Calculated properties

r²SCAN run on ZnFe₃N₄ in P4̄3m, no. 215 finished: largest atomic moment = 3.09 μB, magnetisation = 0.00 T, size of the spin polarisation at Fermi level = 0.00 %, lead of parallel spins over the best other order = -330 meV per magnetic atom
r²SCAN run on Sr₃Tm₂Si₅ in P2₁/m, no. 11 (remark: 4f moments left out; the magnetic order is undecided) finished: largest atomic moment = 0.06 μB, magnetisation = 0.02 T, size of the spin polarisation at Fermi level = 9 %
r²SCAN+U run on Ni2FeF7 in P-1 finished: largest atomic moment = 4.08 μB, magnetisation = 0.08 T, lead of parallel spins over the best other order = -52 meV per magnetic atom
r²SCAN+U run on MnWO₄ in I4₁md, no. 109 finished: largest atomic moment = 4.05 μB, magnetisation = 0.00 T, lead of parallel spins over the best other order = -12 meV per magnetic atom; vs observed: MnWO4 (P2/c): ordered moment 4.42 μB (for Mn)
SCAN run on orthorhombic CaMnO₃ finished: largest atomic moment = 2.32 μB, magnetisation = 0.00 T, lead of parallel spins over the best other order = -50 meV per magnetic atom; vs observed: ordered moment 2.7 μB (perovskite, for Mn, 97% of Mn as Mn4+)
r²SCAN run on Li₂Y₂FeS₅ in Cm, no. 8 (remark: the magnetic order is undecided) finished: largest atomic moment = 3.25 μB
r²SCAN+U run on Zn₂CoF₆ in P4̄2₁m, no. 113 finished: largest atomic moment = 2.64 μB, magnetisation = 0.00 T, lead of parallel spins over the best other order = -11 meV per magnetic atom
r²SCAN run on Co₅Ni in P3̄m1, no. 164 finished: largest atomic moment = 2.10 μB, magnetisation = 1.83 T, size of the spin polarisation at Fermi level = 63 %, lead of parallel spins over the best other order = 108 meV per magnetic atom
r²SCAN run on Zr₃Ti₂Mn₃ in C2, no. 5 finished: largest atomic moment = 3.41 μB, magnetisation = 0.20 T, size of the spin polarisation at Fermi level = 21 %
r²SCAN+rVV10 run on NiTeSe₅ in P2₁, no. 4 finished: largest atomic moment = 1.17 μB, magnetisation = 0.01 T, size of the spin polarisation at Fermi level = 5 %
r²SCAN+rVV10 run on AgRuO(PO4) in C2/m finished: largest atomic moment = 0.44 μB, magnetisation = 0.00 T, lead of parallel spins over the best other order = -29 meV per magnetic atom
r²SCAN+U run on Cs4BiCu6SbF22 in Cm (remark: the magnetic order is undecided) finished: largest atomic moment = 0.81 μB, magnetisation = 0.04 T, lead of parallel spins over the best other order = -22 meV per magnetic atom
HSE run on BeNi3O4 in R3m finished: largest atomic moment = 1.67 μB, magnetisation = 0.00 T, lead of parallel spins over the best other order = -61 meV per magnetic atom
GGA-PBEsol run on CoPd5CuGaS2 in C222 (remark: the magnetic order is undecided) finished: largest atomic moment = 0.84 μB, magnetisation = 0.00 T, size of the spin polarisation at Fermi level = 0.00 %, lead of parallel spins over the best other order = -2 meV per magnetic atom
r²SCAN run on Ca₂CoH₄ in I4/mmm, no. 139 finished: largest atomic moment = 1.19 μB, magnetisation = 0.00 T, size of the spin polarisation at Fermi level = 0.00 %, lead of parallel spins over the best other order = -159.9 meV per magnetic atom
r²SCAN+U run on Ni5PtO8 in Immm finished: largest atomic moment = 1.68 μB, magnetisation = 0.00 T, lead of parallel spins over the best other order = -93 meV per magnetic atom
r²SCAN+rVV10 run on MgNiFeSnSe4 in Pmmm finished: largest atomic moment = 3.16 μB, magnetisation = 0.02 T, size of the spin polarisation at Fermi level = 43 %, lead of parallel spins over the best other order = -204 meV per magnetic atom
r²SCAN run on Ti₄In₃B₂ in P4/mmm, no. 123 (remark: the magnetic order is undecided) finished: largest atomic moment = 0.33 μB, magnetisation = 0.14 T, size of the spin polarisation at Fermi level = 18 %, lead of parallel spins over the best other order = 0.0 meV per magnetic atom
r²SCAN run on TiV in Pm3̄m, no. 221 finished: largest atomic moment = 2.21 μB, magnetisation = 0.00 T, size of the spin polarisation at Fermi level = 0.00 %, lead of parallel spins over the best other order = -285 meV per magnetic atom
HSE run on Ba3Ta4TcO15 in P4/mbm (remark: the magnetic order is undecided) finished: largest atomic moment = 1.69 μB, magnetisation = 0.00 T, lead of parallel spins over the best other order = 0.0 meV per magnetic atom
r²SCAN+rVV10 run on Mn₅PtAs₂ in I4/mmm, no. 139 finished: largest atomic moment = 3.98 μB, magnetisation = 0.33 T, size of the spin polarisation at Fermi level = 22 %, lead of parallel spins over the best other order = -175 meV per magnetic atom
r²SCAN+U+rVV10 run on Cu₃SnO₄ in C2/m, no. 12 finished: largest atomic moment = 0.68 μB, magnetisation = 0.00 T, lead of parallel spins over the best other order = -5 meV per magnetic atom
r²SCAN+U run on SrFe₄O₇ in P3̄1c, no. 163 finished: largest atomic moment = 3.95 μB, magnetisation = 0.00 T, lead of parallel spins over the best other order = -283 meV per magnetic atom
r²SCAN+U+rVV10 run on HoCoFeCl₇ in C2, no. 5 (remark: 4f moments left out; the magnetic order is undecided) finished: largest atomic moment = 3.60 μB, magnetisation = 0.00 T, lead of parallel spins over the best other order = -1 meV per magnetic atom
r²SCAN+U+rVV10 run on CoSbO₃ in P2₁/c, no. 14 finished: largest atomic moment = 2.60 μB, magnetisation = 0.00 T, lead of parallel spins over the best other order = -26 meV per magnetic atom
r²SCAN run on Co₂CrGe in P6₃/mmc, no. 194 finished: largest atomic moment = 2.82 μB, magnetisation = 0.00 T, size of the spin polarisation at Fermi level = 0.00 %, lead of parallel spins over the best other order = -63 meV per magnetic atom
r²SCAN run on SrMnN2 in I-42d finished: largest atomic moment = 2.50 μB, magnetisation = 0.62 T, size of the spin polarisation at Fermi level = 100 %, lead of parallel spins over the best other order = 10 meV per magnetic atom
r²SCAN run on ZrVZn in R3m, no. 160 finished: largest atomic moment = 1.38 μB, magnetisation = 0.04 T, size of the spin polarisation at Fermi level = 15 %
r²SCAN+U run on NiFe₃O₅F in P2₁, no. 4 finished: largest atomic moment = 3.89 μB, magnetisation = 0.00 T, lead of parallel spins over the best other order = -200 meV per magnetic atom
r²SCAN run on ordered Nb₃Mn₃Ge₀.₇₅Si₁.₂₅B in P6̄, no. 174 finished: largest atomic moment = 2.86 μB, magnetisation = 0.00 T, size of the spin polarisation at Fermi level = 0.00 %, lead of parallel spins over the best other order = -53 meV per magnetic atom
r²SCAN+U run on CuCo₂O₄ in P2₁/c, no. 14 finished: largest atomic moment = 0.62 μB, magnetisation = 0.00 T, lead of parallel spins over the best other order = -35 meV per magnetic atom
r²SCAN run on Ti₂RuSi in Cm, no. 8 finished: largest atomic moment = 0.32 μB, magnetisation = 0.01 T, size of the spin polarisation at Fermi level = 9 %